Calculated properties

Task: estimate the r2SCAN result for Y$_{15}$AuSi$_{16}$ (Cmm2, #35).
Answer: E$_{form}$ -0.82 eV per atom

Task: estimate the r2SCAN result for Hf$_3$IrN (Cmcm, #63).
Answer: E$_{form}$ -1.31 eV per atom

Q: What does r2SCAN give for InGaSiTeSe (P3m1, #156)?
A: The E$_{form}$ is -0.43 eV per atom.

Q: What does r²SCAN+rVV10 give for lizardite-1T (Mg$_3$Si$_2$O$_5$(OH)$_4$)?
A: The E$_{form}$ is -2.46 eV per atom.
Experimentally, Mg3Si2O5(OH)4 (clinochrysotile) has a formation enthalpy of -4361.4 kJ/mol.

Q: What does r2SCAN give for TbNi2Si2 (I4/mmm)?
A: The E$_{form}$ is -0.88 eV per atom.

Task: estimate the r2SCAN result for CaGeF$_6$ (R-3, #148).
Answer: E$_{form}$ -3.30 eV per atom

Task: estimate the r²SCAN+U result for Ba$_2$CoO$_4$ (P2$_1$/c, #14).
Answer: E$_{form}$ -2.26 eV per atom

Q: What does r²SCAN+rVV10 give for Li$_3$Ba$_2$NbN$_4$ (C2/c, #15)?
A: The E$_{form}$ is -1.03 eV per atom.